{"formula": "β-ZrF4(100) with one added ZrF4 unit", "case": "reaction Zr* + 4 F* + SiI4(g) → ZrF3I(g) + SiFI3(g) at the added Zr atom (originally bonded to 6 F), 1.54 nm² cell", "xc": "ωB97M-V//r²SCAN+rVV10", "remark": "r2SCAN+rVV10 missed its lab check on which materials etch", "overall reaction energy, normalised to the number of atoms removed [eV]": 1.82}
{"formula": "bulk solid MgF₂", "sg": "P42/mnm", "case": "etch reaction MgF2(s) + en(g) → MgF2(en)(g) (en = ethylenediamine)", "xc": "HSE06-D3(BJ)//r²SCAN+rVV10", "remark": "only r2SCAN+rVV10 has a lab check's verdict", "overall reaction energy, normalised to the number of atoms removed [eV]": 2.15}
{"formula": "bulk solid NiO", "sg": "Fm-3m", "case": "etch reaction NiO(s) + 2 HCl(g) + NH3(g) → NiCl2(NH3)(g) + H2O(g)", "xc": "rev-vdW-DF2//r²SCAN+rVV10", "remark": "only r2SCAN+rVV10 has a lab check's verdict", "overall reaction energy, normalised to the number of atoms removed [eV]": -0.54}
{"formula": "HfF4(-111)", "case": "reaction Hf* + 4 F* + Hhfac(g) → Hf vacancy + HfF3(hfac)(g) + HF(g) at a top Hf atom (originally bonded to 6 F), 1.78 nm² cell", "xc": "r²SCAN+rVV10", "remark": "this method missed its lab check on which materials etch", "overall reaction energy, normalised to the number of atoms removed [eV]": 2.83}
{"formula": "chlorinated monoclinic HfO2(-111), with 9.2 Cl per nm²", "case": "reaction Hf* + 4 Cl* + 4 Htfac(g) → Hf vacancy + Hf(tfac)4(g) + 4 HCl(g) (tfac = trifluoroacetylacetonate) at a top Hf atom (originally bonded to 4 O and 3 Cl), 1.31 nm² cell", "xc": "HSE06-D3(BJ)//r²SCAN+rVV10", "remark": "r2SCAN+rVV10 missed its lab check on which materials etch; includes the strain of a crowded layer; may include a rearrangement of the surface", "overall reaction energy, normalised to the number of atoms removed [eV]": 1.17}
{"formula": "fluorinated monoclinic ZrO2(-111), with 18.0 F per nm²", "case": "reaction Zr* + 4 F* + 3 CH3COOH(g) → Zr vacancy + ZrF(CH3COO)3(g) + 3 HF(g) at a top Zr atom (originally bonded to 6 F; already out on the surface, 6.4 Å from its lattice site), in a rebuilt form of the surface, 1.33 nm² cell", "xc": "RPBE//r²SCAN+rVV10", "remark": "r2SCAN+rVV10 missed its lab check on which materials etch; the surface has many rebuilt forms, and lower ones may exist; the surface is metastable, as it has a lower form", "overall reaction energy, normalised to the number of atoms removed [eV]": 1.95}
{"formula": "solid W", "sg": "Im-3m", "case": "etch reaction W(s) + CO(g) → W(CO)(g)", "xc": "r²SCAN+rVV10", "remark": "not checked against measurements", "overall reaction energy, normalised to the number of atoms removed [eV]": 7.02}
{"formula": "(100) HfF₄ surface", "case": "reaction Hf* + 4 F* + 4 H2O(g) → Hf vacancy + Hf(OH)4(g) + 4 HF(g) at a top Hf atom (originally bonded to 6 F), periodic surface cell, 1.52 nm² in area", "xc": "ωB97M-V//r²SCAN+rVV10", "remark": "r2SCAN+rVV10 missed its lab check on which materials etch", "overall reaction energy, normalised to the number of atoms removed [eV]": 5.80}
{"formula": "bulk CuCl", "sg": "F-43m", "case": "etch reaction CuCl(s) + 2 CO(g) → CuCl(CO)2(g)", "xc": "HSE06-D3(BJ)//r²SCAN+rVV10", "remark": "only r2SCAN+rVV10 has a lab check's verdict", "overall reaction energy, normalised to the number of atoms removed [eV]": 0.40}
{"formula": "(101̄4) MgCl₂ surface", "case": "reaction Mg* + 2 Cl* + 2 CH3COOH(g) → Mg vacancy + Mg(CH3COO)2(g) + 2 HCl(g) at a top Mg atom (originally bonded to 5 Cl), periodic surface cell, 1.56 nm² in area", "xc": "ωB97M-V//r²SCAN+rVV10", "remark": "r2SCAN+rVV10 missed its lab check on which materials etch", "overall reaction energy, normalised to the number of atoms removed [eV]": 2.92}
{"formula": "NiCl₂(101̄4) carrying one additional NiCl₂ formula unit", "case": "reaction Ni* + 2 Cl* + DME(g) → NiCl2(DME)(g) (DME = 1,2-dimethoxyethane) at the added Ni atom (originally bonded to 4 Cl), periodic surface cell, 1.44 nm² in area", "xc": "r²SCAN+rVV10", "remark": "not checked against measurements", "overall reaction energy, normalised to the number of atoms removed [eV]": 0.00}
{"formula": "α-AlF3(01-12) at its sixfold site", "case": "reaction Al* + 3 F* + 2 CH3SH(g) → Al vacancy + AlF(SCH3)2(g) + 2 HF(g) at a top Al atom (originally bonded to 6 F), 1.92 nm² cell", "xc": "r²SCAN+rVV10", "remark": "this method missed its lab check on which materials etch", "overall reaction energy, normalised to the number of atoms removed [eV]": 7.25}
{"formula": "bulk BaF2", "sg": "Fm-3m", "case": "etch reaction BaF2(s) + HCl(g) → BaFCl(g) + HF(g)", "xc": "rev-vdW-DF2//r²SCAN+rVV10", "remark": "only r2SCAN+rVV10 has a lab check's verdict", "overall reaction energy, normalised to the number of atoms removed [eV]": 3.49}
{"formula": "bulk LaCl3", "sg": "P63/m", "case": "etch reaction LaCl3(s) + 3 CH3COOH(g) → La(CH3COO)3(g) + 3 HCl(g)", "xc": "RPBE//r²SCAN+rVV10", "remark": "only r2SCAN+rVV10 has a lab check's verdict", "overall reaction energy, normalised to the number of atoms removed [eV]": 1.41}
{"formula": "Ni(111) with one atom added on the surface", "case": "reaction Ni* + CH3COOH(g) → Ni(CH3COO)(g) + 0.5 H2(g) at the added Ni atom (originally bonded to 3 Ni), periodic surface cell, 1.30 nm² in area", "xc": "rev-vdW-DF2//r²SCAN+rVV10", "remark": "not checked against measurements", "overall reaction energy, normalised to the number of atoms removed [eV]": 2.21}
{"formula": "hexacoordinate site on the (100) face of ScF₃", "case": "reaction Sc* + 3 F* + 2 HNMe2(g) → Sc vacancy + ScF(NMe2)2(g) + 2 HF(g) at a top Sc atom (originally bonded to 6 F), periodic surface cell, 1.62 nm² in area", "xc": "ωB97M-V//r²SCAN+rVV10", "remark": "r2SCAN+rVV10 missed its lab check on which materials etch; includes a rearrangement of the surface; the vacancy's form may be peculiar to r2SCAN+rVV10", "overall reaction energy, normalised to the number of atoms removed [eV]": 7.23}
{"formula": "(0001) LaF₃ surface", "case": "reaction La* + 3 F* + Htfac(g) → La vacancy + LaF2(tfac)(g) + HF(g) (tfac = trifluoroacetylacetonate) at a top La atom (originally bonded to 9 F), periodic surface cell, 1.33 nm² in area", "xc": "r²SCAN+rVV10", "remark": "this method missed its lab check on which materials etch", "overall reaction energy, normalised to the number of atoms removed [eV]": 5.88}
{"formula": "fluorinated bixbyite Y₂O₃(111) with 3.1 F/nm²", "case": "reaction Y* + 3 F* + 3 HI(g) → Y vacancy + YI3(g) + 3 HF(g) at a top Y atom (originally bonded to 3 O and 3 F), periodic surface cell, 1.94 nm² in area", "xc": "HSE06-D3(BJ)//r²SCAN+rVV10", "remark": "r2SCAN+rVV10 missed its lab check on which materials etch", "overall reaction energy, normalised to the number of atoms removed [eV]": 8.51}
{"formula": "bulk Cu2O", "sg": "Pn-3m", "case": "etch reaction 1/2 Cu2O(s) + HCl(g) + 2 PMe3(g) → CuCl(PMe3)2(g) + 0.5 H2O(g)", "xc": "HSE06-D3(BJ)//r²SCAN+rVV10", "remark": "only r2SCAN+rVV10 has a lab check's verdict", "overall reaction energy, normalised to the number of atoms removed [eV]": -1.59}
{"formula": "fluorinated bixbyite In₂O₃(111) with 3.4 F/nm²", "case": "reaction In* + 3 F* + 2 PEt3(g) → In vacancy + InF3(PEt3)2(g) at a top In atom (originally bonded to 3 O and 3 F), periodic surface cell, 1.78 nm² in area", "xc": "ωB97M-V//r²SCAN+rVV10", "remark": "not checked against measurements", "overall reaction energy, normalised to the number of atoms removed [eV]": 3.74}
{"formula": "CoCl2(10-14) with one added CoCl2 unit", "case": "reaction Co* + 2 Cl* + 2 Hhfac(g) → Co(hfac)2(g) + 2 HCl(g) at the added Co atom (originally bonded to 4 Cl), 1.49 nm² cell", "xc": "r²SCAN+rVV10", "remark": "this method missed its lab check on which materials etch; another spin state is close in energy", "overall reaction energy, normalised to the number of atoms removed [eV]": 0.56}
{"formula": "bulk solid InF₃", "sg": "R-3c", "case": "etch reaction InF3(s) + 3 iPrOH(g) → In(OiPr)3(g) + 3 HF(g)", "xc": "RPBE//r²SCAN+rVV10", "remark": "only r2SCAN+rVV10 has a lab check's verdict", "overall reaction energy, normalised to the number of atoms removed [eV]": 3.13}
{"formula": "(001) SnF₄ surface", "case": "reaction Sn* + 4 F* + SiBr4(g) → Sn vacancy + SnF3Br(g) + SiFBr3(g) at a top Sn atom (originally bonded to 6 F), periodic surface cell, 1.65 nm² in area", "xc": "HSE06-D3(BJ)//r²SCAN+rVV10", "remark": "r2SCAN+rVV10 missed its lab check on which materials etch", "overall reaction energy, normalised to the number of atoms removed [eV]": 2.93}
{"formula": "(111) SrF₂ surface", "case": "reaction Sr* + 2 F* + 2 HCOOH(g) → Sr vacancy + Sr(HCOO)2(g) + 2 HF(g) at a top Sr atom (originally bonded to 7 F), periodic surface cell, 1.29 nm² in area", "xc": "HSE06-D3(BJ)//r²SCAN+rVV10", "remark": "r2SCAN+rVV10 missed its lab check on which materials etch", "overall reaction energy, normalised to the number of atoms removed [eV]": 5.81}
{"formula": "bulk solid MnCl₂", "sg": "R-3m", "case": "etch reaction MnCl2(s) + 2 CH3SH(g) → Mn(SCH3)2(g) + 2 HCl(g)", "xc": "RPBE//r²SCAN+rVV10", "remark": "only r2SCAN+rVV10 has a lab check's verdict", "overall reaction energy, normalised to the number of atoms removed [eV]": 2.22}
{"formula": "bulk solid PbF₂", "sg": "Fm-3m", "case": "etch reaction PbF2(s) + 2 HCl(g) → PbCl2(g) + 2 HF(g)", "xc": "RPBE//r²SCAN+rVV10", "remark": "only r2SCAN+rVV10 has a lab check's verdict", "overall reaction energy, normalised to the number of atoms removed [eV]": 0.65}
{"formula": "five-coordinate site of GaF₃(011̄2)", "case": "reaction Ga* + 3 F* + 3 Htfac(g) → Ga vacancy + Ga(tfac)3(g) + 3 HF(g) (tfac = trifluoroacetylacetonate) at a top Ga atom (originally bonded to 5 F), periodic surface cell, 2.01 nm² in area", "xc": "rev-vdW-DF2//r²SCAN+rVV10", "remark": "r2SCAN+rVV10 missed its lab check on which materials etch", "overall reaction energy, normalised to the number of atoms removed [eV]": 2.72}
{"formula": "YF₃(010) carrying one additional YF₃ formula unit", "case": "reaction Y* + 3 F* + 2 Hacac(g) → YF(acac)2(g) + 2 HF(g) at the added Y atom (originally bonded to 6 F), periodic surface cell, 1.66 nm² in area", "xc": "RPBE//r²SCAN+rVV10", "remark": "r2SCAN+rVV10 missed its lab check on which materials etch", "overall reaction energy, normalised to the number of atoms removed [eV]": 1.17}
{"formula": "bulk solid CuI", "sg": "F-43m", "case": "etch reaction CuI(s) + CH4(g) → Cu(CH3)(g) + HI(g)", "xc": "r²SCAN+rVV10", "overall reaction energy, normalised to the number of atoms removed [eV]": 4.54}
{"formula": "(110) CoF₂ surface", "case": "reaction Co* + 2 F* + 2 Al(CH3)3(g) → Co vacancy + Co(CH3)2(g) + 2 AlF(CH3)2(g) at a top Co atom (originally bonded to 5 F), periodic surface cell, 1.25 nm² in area", "xc": "RPBE//r²SCAN+rVV10", "remark": "r2SCAN+rVV10 missed its lab check on which materials etch; its electronic state is in doubt", "overall reaction energy, normalised to the number of atoms removed [eV]": 0.68}
{"formula": "fluorinated rutile SnO2(110), with 9.3 F per nm²", "case": "reaction Sn* + 4 F* + 4 HBr(g) → Sn vacancy + SnBr4(g) + 4 HF(g) at a top Sn atom (originally bonded to 5 O and 1 F), 1.29 nm² cell", "xc": "HSE06-D3(BJ)//r²SCAN+rVV10", "remark": "r2SCAN+rVV10 missed its lab check on which materials etch; sensitive to the slab's thickness", "overall reaction energy, normalised to the number of atoms removed [eV]": 3.11}
{"formula": "(100) AgCl surface", "case": "reaction Ag* + Cl* + H(Me2amd)(g) → Ag vacancy + Ag(Me2amd)(g) + HCl(g) (Me2amd = N,N'-dimethylacetamidinate) at a top Ag atom (originally bonded to 4 Cl), periodic surface cell, 1.81 nm² in area", "xc": "r²SCAN+rVV10", "remark": "this method missed its lab check on which materials etch; the whole slab distorted, so it may not be the real surface", "overall reaction energy, normalised to the number of atoms removed [eV]": 4.13}